Computed values

compound & system & theory & remark & result \\
\hline
amorphous In-Ga-Zn oxide (In:Ga:Zn = 2:1:2) & O atom (bonded to 1 In and 3 Zn; 2.74 Å from the defect) at an O vacancy (charge 0; the missing O was bonded to 1 In, 1 Ga and 2 Zn; nearest metals Zn at 1.5 Å, Ga at 1.7 Å, In at 1.9 Å, Zn at 2.6 Å and Zn at 3.6 Å) & HSE06 on r2SCAN geometries & such values missed their lab check; a learned potential made the glass & ¹⁷O quadrupolar coupling constant C_Q 2.33 MHz \\
In-Ga-Zn oxide (amorphous, 1:1:4 metal atomic ratio) & O atom (bonded to 1 In and 4 Zn; to 4 Zn without the defect; 3.32 Å from the defect) at an O vacancy (charge +2; the missing O was bonded to 2 Ga and 1 Zn; nearest metals Zn at 2.6 Å, Ga at 3.0 Å, Zn at 3.1 Å, Ga at 3.1 Å and In at 3.1 Å) & r²SCAN & such values missed their lab check; a learned potential made the glass; includes a lasting rearrangement of the glass & ¹⁷O quadrupolar coupling constant C_Q 2.54 MHz; EFG tensor asymmetry 0.64 \\
amorphous In-Ga-O with In:Ga = 1:1 & O atom (bonded to 1 In and 2 Ga; 3.66 Å from the defect) at interstitial H (charge -1; as a hydroxyl; nearest metals Ga at 2.4 Å, Ga at 2.5 Å, In at 2.7 Å, In at 2.7 Å and Ga at 2.7 Å) & LAK on r2SCAN geometries & such values missed their lab check; a learned potential made the glass; metals trap two of the electrons, and in HSE06 such forms are almost never as stable as charge +1; includes a lasting rearrangement of the glass & ¹⁷O quadrupolar coupling constant C_Q 3.83 MHz \\
InGaZnO4 (amorphous, low density, 5.24 g/cm³) & O atom (neighbours Ga at 1.87 Å (which has 4 O), In at 2.02 Å (4 O), Zn at 2.17 Å (4 O); 1.84 Å from the defect) at an O vacancy (charge +2; the missing O was bonded to 1 In, 2 Ga and 1 Zn; nearest metals Ga at 1.9 Å, Ga at 2.0 Å, Zn at 2.1 Å, In at 2.5 Å and Zn at 3.7 Å) & r²SCAN & such values missed their lab check; a learned potential made the glass; includes a lasting rearrangement of the glass; the sign means little, as η is near 1 & ¹⁷O quadrupolar coupling constant C_Q 5.65 MHz; EFG tensor asymmetry 0.93 \\
amorphous In-Zn-O with In:Zn = 1:3 & O atom (bonded to 4 Zn; 3.21 Å from the defect) at interstitial H (charge +1; as a hydroxyl; nearest metals Zn at 2.1 Å, Zn at 2.4 Å, In at 2.6 Å, In at 2.7 Å and Zn at 2.7 Å) & r²SCAN & such values missed their lab check; a learned potential made the glass; includes a lasting rearrangement of the glass & ¹⁷O quadrupolar coupling constant C_Q 4.10 MHz; EFG tensor asymmetry 0.47 \\
In-Ga-Zn oxide (amorphous, 4:2:3 metal atomic ratio) & O atom (bonded to 2 In and 2 Zn; 3.36 Å from the defect) at interstitial H (charge +1; as a hydroxyl; nearest metals Zn at 2.5 Å, Zn at 2.7 Å, Zn at 2.8 Å, In at 2.9 Å and Ga at 3.6 Å) & r²SCAN & such values missed their lab check; a learned potential made the glass & ¹⁷O quadrupolar coupling constant C_Q 3.83 MHz; EFG tensor asymmetry 0.49 \\
In-Ga-Zn oxide (amorphous, 2:1:1 metal atomic ratio) & O atom (bonded to 3 In and 1 Zn at 2.02 to 2.21 Å), defect-free, quenched sample 1 & r2SCAN with semicore states & such values missed their lab check; a learned potential made the glass & ¹⁷O quadrupolar coupling constant C_Q 1.98 MHz \\
amorphous In-Ga-Zn oxide (In:Ga:Zn = 1:3:2) & O atom (bonded to 1 In and 3 Ga at 1.86 to 2.30 Å), defect-free, quenched sample 1 & r²SCAN & such values missed their lab check; a learned potential made the glass; the sign means little, as η is near 1 & ¹⁷O quadrupolar coupling constant C_Q 2.35 MHz; EFG tensor asymmetry 0.97 \\
In-Ga-Zn oxide (amorphous, 1:1:2 metal atomic ratio) & O atom (bonded to 2 In and 2 Zn at 2.03 to 2.11 Å), defect-free, quenched sample 1 & r2SCAN with semicore states & such values missed their lab check; a learned potential made the glass & ¹⁷O quadrupolar coupling constant C_Q -2.06 MHz \\
amorphous In-Ga-O with In:Ga = 3:1 & O atom (bonded to 2 In and 1 Ga at 1.92 to 2.24 Å), defect-free, quenched sample 3 & r2SCAN with semicore states & such values missed their lab check; a learned potential made the glass & ¹⁷O quadrupolar coupling constant C_Q 2.76 MHz \\
amorphous-phase In2O3 & O atom (bonded to 4 In; 2.87 Å from the defect) at interstitial H (charge +1; as a hydroxyl; nearest metals In at 2.6 Å, In at 2.6 Å, In at 2.8 Å, In at 2.8 Å and In at 3.5 Å) & HSE06 on r2SCAN geometries & such values missed their lab check; a learned potential made the glass & ¹⁷O quadrupolar coupling constant C_Q -2.22 MHz \\
In-Ga-Zn oxide (amorphous, 2:2:1 metal atomic ratio) & O atom (bonded to 2 In, 1 Ga and 1 Zn; 3.52 Å from the defect) at interstitial H (charge -1; as a hydroxyl; nearest metals In at 2.6 Å, In at 2.6 Å, In at 2.7 Å, Ga at 2.8 Å and In at 2.8 Å) & HSE06 on r2SCAN geometries & such values missed their lab check; a learned potential made the glass; it may ionize in a larger cell; metals trap two of the electrons, and in HSE06 such forms are almost never as stable as charge +1 & ¹⁷O quadrupolar coupling constant C_Q 3.89 MHz \\
amorphous In-Ga-O with In:Ga = 1:5 & O atom (bonded to 3 Ga; 2.66 Å from the defect) at interstitial H (charge -1; as H on metal; nearest metals Ga at 1.5 Å, Ga at 2.5 Å, In at 2.5 Å, Ga at 3.0 Å and Ga at 3.2 Å) & r²SCAN & such values missed their lab check; a learned potential made the glass; usually not the lowest form at this charge; includes a lasting rearrangement of the glass & ¹⁷O quadrupolar coupling constant C_Q 4.40 MHz; EFG tensor asymmetry 0.89 \\
amorphous Ga-Zn oxide (Ga:Zn = 1:2) & O atom (bonded to 2 Ga and 2 Zn at 1.92 to 2.24 Å), defect-free, quenched sample 1 & LAK on r2SCAN geometries & such values missed their lab check; a learned potential made the glass & ¹⁷O quadrupolar coupling constant C_Q -3.02 MHz \\
In-Ga-Zn oxide (amorphous, 1:2:1 metal atomic ratio) & O atom (bonded to 2 Ga and 1 Zn at 1.85 to 1.96 Å), defect-free, quenched sample 3 & r2SCAN with semicore states & such values missed their lab check; a learned potential made the glass & ¹⁷O quadrupolar coupling constant C_Q 6.15 MHz \\
In-Ga-Zn oxide (amorphous, 1:3:6 metal atomic ratio) & O atom (bonded to 2 Ga and 1 Zn; 3.50 Å from the defect) at interstitial H (charge +1; as a hydroxyl; nearest metals Zn at 2.5 Å, Zn at 2.5 Å, In at 2.7 Å, Ga at 2.9 Å and Zn at 3.0 Å) & LAK on r2SCAN geometries & such values missed their lab check; a learned potential made the glass; the structure isn't a minimum in HSE06 & ¹⁷O quadrupolar coupling constant C_Q 5.20 MHz \\